{"compound": "TiPdAl5", "space_group": "P4/mmm", "method": "DFT-r2SCAN", "nearest-neighbour bond length d(Pd–Al) [angstrom]": 2.52, "dNN(Al–Al) [angstrom]": 2.79, "nearest-neighbour bond length d(Ti–Al) [angstrom]": 2.79}
{"compound": "FeLa₂Ge₃", "space_group": "Fmmm", "method": "DFT-r2SCAN", "nearest-neighbour bond length d(Fe–Ge) [angstrom]": 2.35, "nearest-neighbour bond length d(La–Ge) [angstrom]": 3.26}